{"formula": "Cu3(PO4)2", "sg": "P-1", "xc": "r2SCAN", "lower limit of the electrochemical stability window vs. Li [V]": 3.29, "theoretical Li capacity of the first reduction plateau [mAh/g]": 423}